DFT results

crystal & system & theory & remark & result \\
\hline
amorphous InGaZnO4 of low density (5.24 g/cm³) & O atom (bonded to 3 Zn at 1.93 to 1.96 Å), defect-free, quenched sample 5 & r2SCAN meta-GGA & such values missed their lab check; a learned potential made the glass & ¹⁷O quadrupolar coupling constant C_Q -3.08 MHz; asymmetry parameter η of the electric field gradient tensor 0.72 \\
a-InGaZnO (In:Ga:Zn = 2:2:1) & O atom (bonded to 1 In, 1 Ga and 2 Zn; 3.64 Å from the defect) at interstitial H (charge +1; as a hydroxyl; nearest metals Ga at 2.2 Å, Ga at 2.5 Å, Ga at 2.7 Å, In at 2.8 Å and Ga at 3.3 Å) & r2SCAN meta-GGA & such values missed their lab check; a learned potential made the glass; the sign means little, as η is near 1 & ¹⁷O quadrupolar coupling constant C_Q -3.72 MHz; asymmetry parameter η of the electric field gradient tensor 0.97 \\
a-InGaO (In:Ga = 3:1) & O atom (bonded to 3 In and 1 Ga; 2.80 Å from the defect) at interstitial H (charge -1; as H on metal; nearest metals Ga at 1.5 Å, In at 2.3 Å, In at 2.5 Å, In at 3.3 Å and Ga at 3.4 Å) & HSE06 on r²SCAN geometries & such values missed their lab check; a learned potential made the glass; usually not the lowest form at this charge; includes a lasting rearrangement of the glass; the sign means little, as η is near 1 & ¹⁷O quadrupolar coupling constant C_Q 2.73 MHz \\
a-InGaZnO (In:Ga:Zn = 2:1:1) & O atom (bonded to 1 In, 1 Ga and 1 Zn; 2.70 Å from the defect) at an O vacancy holding one H (charge +1; as H on metal; the missing O was bonded to 2 Ga and 1 Zn; nearest metals Ga at 1.8 Å, Zn at 1.9 Å, Ga at 2.6 Å, Ga at 2.7 Å and Ga at 3.7 Å) & HSE06 on r²SCAN geometries & such values missed their lab check; a learned potential made the glass & ¹⁷O quadrupolar coupling constant C_Q 4.95 MHz \\